Calculated properties

r2SCAN ΔSCF on r2SCAN+rVV10 geometries run on bare θ-TaN(0001), ending in Ta, surface Ta atom (bonded to 3 N; level with the surface's top heavy atom; one of 12 alike) (remark: its lab check passed, but had no case like this; its calibration, in a metal, may not carry over) finished: Ta 4f7/2 core-electron binding energy (CEBE) from EF on a scale anchored to one measured line = 22.60 eV